Calculated properties

- HNiS2 (Pmn21), on the lattice of HRhS2: PBEsol+DMFT largest persistent d-electron local moment in the paramagnet 0.169 Bohr magnetons, largest instantaneous d-electron local moment 1.120 Bohr magnetons, quasiparticle mass renormalization 1.263
- orthorhombic lanthanum manganese rhodium boride (La2Mn4RhB4) (Fmmm): PBEsol+SOC net magnetic moment μ 0.52 μ_B/atom
- trigonal bismuth gallium tungsten oxide (BiGaWO6) (P312): SCAN+rVV10 atomic volume 12.6 Å3/atom
- monoclinic GaCl3 (gallium chloride) (P2_1/c), at 8 gigapascals: HSE06+D3(BJ) electron band mass 0.62 m_0
- trigonal TiMoS2Se2 (P3m1): PBEsol+DMFT largest persistent d-electron local moment in the paramagnet 0.050 Bohr magnetons, largest instantaneous d-electron local moment 1.754 Bohr magnetons, quasiparticle mass renormalization 1.097
- monoclinic Sc-Sn compound Sc5Sn4 (C2/m): PBEsol formation energy from the elements -0.66 eV/atom
- orthorhombic Mn-Fe-Co compound MnFe3Co3 (Fmm2): r2SCAN first-shell Co bond distance (max.) 2.494 angstrom
- orthorhombic In4AlP4Sb (Imm2): GAM transverse wave speed cT in a polycrystalline solid 2.712 km/s, θD from elastic constants 298.8 K
- monoclinic As2OS2 (C2/m): HSE06+D3 (remark: doubtful) directionally averaged hole effective mass (harmonic mean) 1.005 m_0
- orthorhombic lead magnesium zinc sulfide (Pb2MgZnS4) (Pmm2), fixed Pb2MgSnS4 cell: HSE06 computed electronic band gap 1.52 eV
- monoclinic C4H4O2 (P2_1), (001) biaxial strain, ε∥ = +3%, ε⊥ = 0: r2SCAN+D3(BJ) strain-induced change in total energy 1.226 meV atom⁻¹, mean biaxial stress (tension positive) 0.604 GPa
- cubic AgGaTe2 (silver gallium ditelluride) (F-43m): r2SCAN formation energy from the elements -0.23 eV/atom; vs experimental value: AgGaTe2 (I-42d): formation enthalpy -140.2 kJ/mol
- triclinic C8H8OS2 (P-1), +1% isotropic strain within the (001) plane: rVV10 (remark: doubtful) electron band mass 4.24 m_0
- rhombohedral Fe-Co-Ga compound Fe2Co2Ga (R-3m): PET-OMat-S (machine-learned potential) formation energy from the elements -0.14 eV/atom
- orthorhombic Ca-Cd compound Ca3Cd (Cmcm), fixed Ca3Zn cell: PBEsol density of states within about 0.2 eV of the Fermi energy 1.155 states/eV per atom
- orthorhombic Cd3MgS2Te2 (Pmm2), +0.8% isotropic strain within the (100) plane: PBEsol directionally averaged hole effective mass (harmonic mean) 0.261 m_0, strain-induced change in total energy 0.720 meV atom⁻¹, mean biaxial stress (tension positive) 0.590 GPa
- Fr9SbP2 (Immm): r2SCAN atomic volume 48.1 Å3/atom
- tetragonal yttrium scandium tin carbide (YSc2SnC) (P4/mmm): HSE06 lowest optical phonon frequency at Γ (imaginary shown as negative) 96.71 cm^-1
- rhombohedral SrPbSSe (R3m), fixed SrCaSSe cell: PBEsol mean nearest-neighbour distance 2.935 angstrom, average distance from the Pb site to its 6 nearest neighbors 2.969 angstrom
- cubic TaB (tantalum monoboride) (Fm-3m): PET-OMAD-S (machine-learned potential) G_Hill 172.1 GPa, E_VRH 417.4 GPa, second-order elastic constant C11 553.0 GPa, second-order elastic constant C12 86.52 GPa, second-order elastic constant C44 140.2 GPa, Poisson's ratio (Hill) 0.213
- TiMnIrRu (F-43m): r2SCAN net magnetic moment μ 1.03 μ_B/atom
- MgTi2Ga (I-4m2): PBEsol density of states within about 0.2 eV of the Fermi energy 1.225 states/eV per atom, mean magnitude of the group velocity on the Fermi surface 1.935 10⁵ m/s
- NiAs-type baria (P6_3/mmc), (10-10) biaxial strain, ε∥ = -3%, ε⊥ = 0: HSE06 mean nearest-neighbour distance 2.667 angstrom, shortest bond length from Ba to its first coordination sphere 2.667 angstrom, first-shell Ba bond distance (max.) 2.704 angstrom
- rhombohedral scandium titanium vanadium oxide (ScTi2VO6) (R3): MS0 (remark: doubtful) net magnetic moment μ 0.20 μ_B/atom